* Ta7MnC8 [Fm-3m]: DFT (r2SCAN) bulk modulus 298 GPa
* Ti2Nb3Fe10Sn5 [Imm2]: DFT (r2SCAN) density 8.20 g/cm³, energy above competing phases 150 meV/atom, cohesive energy 4.56 eV/atom, states at Fermi level 0.47 per eV per atom
* VRh [Pm-3m], (110) surface: DFT (r2SCAN) work function 4.7 eV
* Nb<sub>2</sub>WCoB<sub>3</sub> [#63], (011) face: DFT (r2SCAN) work function 4.2 eV
* Tl<sub>4</sub>O(CO<sub>3</sub>) [#2]: DFT (r2SCAN) formation energy -1.0 eV per atom
* anatase iridium oxide [#141]: DFT (r2SCAN) formation energy -0.6 eV per atom; vs experiment: IrO2 (P42/mnm): formation enthalpy = -241.5 kJ/mol, or -0.8343 eV/atom (298 K)
* zinc silicate [#62]: hybrid DFT (HSE06) computed least direct gap 4.68 eV; vs experiment: Zn2SiO4 (willemite, R-3): band gap = 5.4 eV
* MgInZrN<sub>3</sub> [#186]: DFT (r2SCAN) formation energy -1.0 eV per atom
* delta-Ni<sub>2</sub>Al<sub>3</sub>: DFT (PBEsol) formation energy -0.6 eV per atom; vs experiment: formation enthalpy = -282.4 kJ/mol (hexagonal, 298 K)
* Mn<sub>3</sub>N<sub>4</sub> [#164], (0001) face: r2SCAN+rVV10 work function 5.2 eV
* CoPd3S [R-3c], (01-12) surface: DFT (r2SCAN) work function 5.2 eV
* NiBBi [#7]: r2SCAN+rVV10 volume 17 Å³ per atom
* SrTiInSi<sub>2</sub> [#11]: DFT (r2SCAN) density 4.70 g/cm³, energy above competing phases 70 meV/atom, cohesive energy 4.21 eV/atom, states at Fermi level 0.27 per eV per atom
* Ta<sub>2</sub>WO<sub>7</sub> [#12]: r2SCAN+rVV10 computed band gap 0.0 eV
* Co<sub>3</sub>Pd<sub>5</sub> [#129]: PBEsol+DMFT at 600 K with a fixed double counting, paramagnetic paramagnet's gap by DMFT 0.0 eV, largest instantaneous local moment along one axis by DMFT 2.00 μB, paramagnet's largest lasting local moment along one axis by DMFT 1.90 μB
* La<sub>2</sub>MgTe<sub>4</sub> [#227]: r2SCAN+rVV10 volume 39 Å³ per atom